Task: estimate the vdW-DF2 result for SiI4 adsorbed on bare W(110) (coverage 0.88 per nm², reacted: split into Si (on W) and 4 × I (on W), 4 I-Si bonds opened).
Answer: minimum Si-W distance between adsorbate Si and surface W 2.49 Å